GeCrTe3, substitutional Sb on the Ge site in a sheet, sublattice concentration 1/6 by PBE (remark: doubtful) → E_vac − E_CBM 4.79 eV
NaNbO3 (R3c), (11-20) surface, 5.4 Å film by LDA → E_vac − E_CBM 2.54 eV
tetragonal Li3SbO4 (I4/mmm, #139), (100) surface plane, t_film = 8.3 Å by r2SCAN → E_vac − E_CBM 3.49 eV
PbSe, (110) film, thickness ~13 Å, Cd replacing the outermost Pb atoms by HSE06@PBE → E_vac − E_CBM 4.73 eV
Ga3AsSb2 (Cmc21), (110) surface, 12.4 Å film by PBEsol → E_vac − E_CBM 3.92 eV
HfS3, sheet by vdW-DF2 → E_vac − E_CBM 5.02 eV
trigonal Be2HgCdS4 (P3m1, #156), (11-20) surface plane, t_film = 9.3 Å by PBE+D3(BJ) → E_vac − E_CBM 3.97 eV
beta-GaInO3, (100) surface plane, t_film = 19.1 Å by PBEsol+D3 → E_vac − E_CBM 5.17 eV